{"formula": "Pb2ZrNbO6", "sg": "Pmm2", "xc": "SevenNet-l3i5 (machine-learned potential)", "minimum optical phonon frequency ω_min at the Γ point (imaginary modes negative) [cm-1]": -62.83}